Computed values

thortveitite-type In₂Ge₂O₇, [001] axis strained by +2.4%, remaining dimensions unchanged by GGA-PBEsol → mean distance to the nearest neighbour 1.833 Å, shortest distance from In to its first shell of neighbours 2.135 Å, longest distance from In to its first shell of neighbours 2.232 Å
ZrS₂, nanosheet, in the SnS₂ lattice by GGA-PBE → mean distance to the nearest neighbour 2.574 Å, height between the outermost atoms 2.882 Å, mean distance from the Zr site to its 6 nearest neighbours 2.574 Å
CdSeMoO₆, nanosheet, +0.5% equibiaxial in-plane strain by r²SCAN → mean distance to the nearest neighbour 1.806 Å, height between the outermost atoms 7.808 Å, shortest distance from Mo to its first shell of neighbours 1.701 Å, longest distance from Mo to its first shell of neighbours 1.897 Å
Zr₂SiPb [#31], [010] axis strained by -3%, remaining dimensions unchanged by GGA-PBEsol → mean distance to the nearest neighbour 2.725 Å, shortest distance from Si to its first shell of neighbours 2.688 Å, longest distance from Si to its first shell of neighbours 2.803 Å